First-principles data

low-density a-InGaZnO₄ (ρ = 4.75 g/cm³), In atom (neighbours O at 2.10, 2.10, 2.10, 2.21 and 2.35 Å; H at 2.28 Å; nearest metal Ga at 2.96 Å; 2.28 Å from the defect) at an O vacancy holding two H (charge +1; as two H on metals; the missing O was bonded to 2 In and 1 Ga; nearest metals Ga at 1.7 Å, In at 2.0 Å, In at 2.4 Å, Ga at 3.3 Å and Zn at 3.9 Å) | HSE06 on r2SCAN geometries (remark: a learned potential made the glass; the structure isn't a minimum in HSE06; this method's Ga and In couplings were 30 to 70% too small in two measured radicals; the isotropic part lacks core polarization; this form is never the stable one in HSE06) | isotropic ¹¹⁵In hyperfine coupling -160 MHz | principal ¹¹⁵In hyperfine value (smallest in size) -150 MHz | principal ¹¹⁵In hyperfine value (middle in size) -163 MHz | principal ¹¹⁵In hyperfine value (largest in size) -167 MHz
amorphous In-Zn oxide (In:Zn = 1:2), In atom (neighbours O at 2.08, 2.12, 2.14, 2.17 and 2.18 Å; nearest metal Zn at 3.05 Å; 5.16 Å from the defect) at an O vacancy (charge +1; the missing O was bonded to 3 Zn; nearest metals Zn at 1.7 Å, Zn at 1.8 Å, Zn at 2.1 Å, Zn at 2.9 Å and Zn at 3.2 Å) | LAK on r2SCAN geometries (remark: not checked against measurements; a learned potential made the glass; it may ionize in a larger cell; the isotropic part lacks core polarization; this form is never the stable one in HSE06) | isotropic ¹¹⁵In hyperfine coupling 86.0 MHz | principal ¹¹⁵In hyperfine value (smallest in size) 82.0 MHz | principal ¹¹⁵In hyperfine value (middle in size) 82.0 MHz | principal ¹¹⁵In hyperfine value (largest in size) 93.0 MHz
amorphous 5:1:6 indium-gallium-zinc oxide, In atom (neighbours O at 2.12, 2.17, 2.18, 2.18, 2.24 and 2.24 Å; nearest metal Zn at 2.88 Å; 3.36 Å from the defect) at interstitial H (charge 0; as H on metal; nearest metals Zn at 1.7 Å, In at 2.5 Å, Zn at 3.1 Å, In at 3.1 Å and In at 3.3 Å) | HSE06 on r2SCAN geometries (remark: a learned potential made the glass; the structure isn't a minimum in HSE06; this method's Ga and In couplings were 30 to 70% too small in two measured radicals; the isotropic part lacks core polarization; this form is never the stable one in HSE06) | isotropic ¹¹⁵In hyperfine coupling -45.0 MHz | principal ¹¹⁵In hyperfine value (smallest in size) -43.6 MHz | principal ¹¹⁵In hyperfine value (middle in size) -44.6 MHz | principal ¹¹⁵In hyperfine value (largest in size) -46.9 MHz